monoclinic Ba₂Ag(PO₄)₂ [C2/m] / r²SCAN / bulk-to-shear modulus ratio 2.57 / longitudinal speed of sound 4.65 km s⁻¹ / transverse speed of sound 2.35 km s⁻¹ / average elastic wave velocity v_m 2.64 km s⁻¹ / Debye temperature T_D 307 K / κ_min 0.80 W m-1 K-1
monoclinic Ag₂Zn₇Ga₂ [C2/m] / r²SCAN / hyperbolic spectral bandwidth Δ(ħω) 0.00 eV / average interband ε₂ between 800 and 2500 nm 61
rhombohedral Ba₂Cu₁₂Zn₅ [R3̄m] / r²SCAN / imaginary part of the dielectric constant due to interband transitions at 0.5 eV 128 / imaginary part of the dielectric constant due to interband transitions at 0.75 eV 71 / imaginary part of the dielectric constant due to interband transitions at 1 eV 49 / imaginary part of the dielectric constant due to interband transitions at 1.25 eV 32 / imaginary part of the dielectric constant due to interband transitions at 1.5 eV 22 / imaginary part of the dielectric constant due to interband transitions at 2 eV 11
triclinic La₇C₃I₁₀ [P1̄] / r²SCAN+rVV10 / n(La 5d) per atom summed over filled states 2.0 / n(La 4f) per atom summed over filled states 0.2 / La 4f-band center vs. E_F (occupied states) -2.89 eV / n(C 2p) per atom summed over filled states 3.0 / n(I 5p) per atom summed over filled states 5.2 / I 5p-band center vs. E_F (occupied states) -4.35 eV